Simulation summary

Ti(AsO4)F [C2/c], at 300 K | r2SCAN | lattice thermal conductivity (k_L): 5.7 W/m·K | lattice thermal conductivity κ_pure of isotopically pure material: 5.7 W/m·K | lattice thermal conductivity κ_L for 100 nm grains: 4.4 W/m·K | thermal diffusivity α (lattice only): 2.4 mm²/s | C_V: 2.36 MJ/(m³ K) | heat-capacity-weighted anharmonic phonon linewidth as a percentage of frequency: 2.4
AlGeSe [R-3m, no. 166], evaluated at temperature T = 300 K | r2SCAN+rVV10 | lattice thermal conductivity (k_L): 22 W/m·K | lattice thermal conductivity κ_pure of isotopically pure material: 25 W/m·K | lattice thermal conductivity κ_L for 100 nm grains: 9.4 W/m·K | thermal diffusivity α (lattice only): 14 mm²/s | C_V: 1.55 MJ/(m³ K) | heat-capacity-weighted anharmonic phonon linewidth as a percentage of frequency: 0.57
Sr2ZnBiP [P21/m, no. 11], evaluated at temperature T = 600 K | r2SCAN+rVV10 | a-axis lattice thermal conductivity: 0.66 W/m·K | κ_L along b: 1.4 W/m·K | κ_ph ∥ c: 0.58 W/m·K
Mg3BN3 [P4/mmm], at 600 K | r2SCAN | lattice thermal conductivity (k_L): 7.3 W/m·K | lattice thermal conductivity κ_pure of isotopically pure material: 7.4 W/m·K | lattice thermal conductivity κ_L for 100 nm grains: 6.0 W/m·K | thermal diffusivity α (lattice only): 2.1 mm²/s | C_V: 3.43 MJ/(m³ K) | heat-capacity-weighted anharmonic phonon linewidth as a percentage of frequency: 4.8
BaV2(P2O7)2 [P-1], at 300 K | r2SCAN+U | a-axis lattice thermal conductivity: 3.2 W/m·K | κ_L along b: 3.1 W/m·K | κ_ph ∥ c: 3.4 W/m·K
Ga7Te10 [R32], at 300 K | r2SCAN+rVV10 | lattice thermal conductivity (k_L): 1.2 W/m·K | lattice thermal conductivity κ_pure of isotopically pure material: 1.2 W/m·K | lattice thermal conductivity κ_L for 100 nm grains: 0.65 W/m·K | thermal diffusivity α (lattice only): 0.96 mm²/s | C_V: 1.27 MJ/(m³ K) | heat-capacity-weighted anharmonic phonon linewidth as a percentage of frequency: 1.1
orthorhombic zinc silicon nitride, evaluated at temperature T = 300 K | r2SCAN | a-axis lattice thermal conductivity: 50 W/m·K | κ_L along b: 52 W/m·K | κ_ph ∥ c: 60 W/m·K
palladium(II) bromide (PdBr2) [C2/c, no. 15], evaluated at temperature T = 300 K | r2SCAN+rVV10 | lattice thermal conductivity (k_L): 1.8 W/m·K | lattice thermal conductivity κ_pure of isotopically pure material: 1.8 W/m·K | lattice thermal conductivity κ_L for 100 nm grains: 1.6 W/m·K | thermal diffusivity α (lattice only): 1.2 mm²/s | C_V: 1.48 MJ/(m³ K) | heat-capacity-weighted anharmonic phonon linewidth as a percentage of frequency: 1.8
La2(CN2)NCl [Cmmm], at 300 K | r2SCAN | lattice thermal conductivity (k_L): 3.7 W/m·K | lattice thermal conductivity κ_pure of isotopically pure material: 3.7 W/m·K | lattice thermal conductivity κ_L for 100 nm grains: 2.8 W/m·K | thermal diffusivity α (lattice only): 2.1 mm²/s | C_V: 1.76 MJ/(m³ K) | heat-capacity-weighted anharmonic phonon linewidth as a percentage of frequency: 2.1
barium metatantalate (BaTa2O6) [P-31m, no. 162], evaluated at temperature T = 300 K | r2SCAN | a-axis lattice thermal conductivity: 4.0 W/m·K | κ_L along b: 4.0 W/m·K | κ_ph ∥ c: 1.9 W/m·K
KNdS2 [R-3m, no. 166], evaluated at temperature T = 600 K | r2SCAN+rVV10 | lattice thermal conductivity (k_L): 2.1 W/m·K | lattice thermal conductivity κ_pure of isotopically pure material: 2.1 W/m·K | lattice thermal conductivity κ_L for 100 nm grains: 1.7 W/m·K | thermal diffusivity α (lattice only): 1.4 mm²/s | C_V: 1.49 MJ/(m³ K) | heat-capacity-weighted anharmonic phonon linewidth as a percentage of frequency: 3.6
Sr2CuFeO3S [P4/nmm], at 300 K | r2SCAN | a-axis lattice thermal conductivity: 3.0 W/m·K | κ_L along b: 3.0 W/m·K | κ_ph ∥ c: 1.4 W/m·K
ytterbium oxybromide (YbOBr) [P4/nmm, no. 129], evaluated at temperature T = 600 K | r2SCAN+rVV10 | lattice thermal conductivity (k_L): 2.8 W/m·K | lattice thermal conductivity κ_pure of isotopically pure material: 2.8 W/m·K | lattice thermal conductivity κ_L for 100 nm grains: 2.5 W/m·K | thermal diffusivity α (lattice only): 1.4 mm²/s | C_V: 2.05 MJ/(m³ K) | heat-capacity-weighted anharmonic phonon linewidth as a percentage of frequency: 3.9
lanthanum sulfide (La2S3) [Pnma, no. 62], evaluated at temperature T = 600 K | r2SCAN+rVV10 | a-axis lattice thermal conductivity: 1.4 W/m·K | κ_L along b: 1.9 W/m·K | κ_ph ∥ c: 1.2 W/m·K
GaSb3(PO4)6 [R3, no. 146], evaluated at temperature T = 300 K | r2SCAN | lattice thermal conductivity (k_L): 2.2 W/m·K | lattice thermal conductivity κ_pure of isotopically pure material: 2.2 W/m·K | lattice thermal conductivity κ_L for 100 nm grains: 1.8 W/m·K | thermal diffusivity α (lattice only): 1.1 mm²/s | C_V: 2.04 MJ/(m³ K) | heat-capacity-weighted anharmonic phonon linewidth as a percentage of frequency: 2.3
BaGaAlSe4 [P4/nbm, no. 125], evaluated at temperature T = 300 K | r2SCAN+rVV10 | lattice thermal conductivity (k_L): 2.8 W/m·K | lattice thermal conductivity κ_pure of isotopically pure material: 2.8 W/m·K | lattice thermal conductivity κ_L for 100 nm grains: 2.0 W/m·K | thermal diffusivity α (lattice only): 2.0 mm²/s | C_V: 1.36 MJ/(m³ K) | heat-capacity-weighted anharmonic phonon linewidth as a percentage of frequency: 1.3